{"compound": "MgPbSSe", "space_group": "R3m", "system": "(11-20) surface plane, slab thickness = 8.1 Å", "method": "GGA-PBE", "ionisation energy [eV]": 5.17}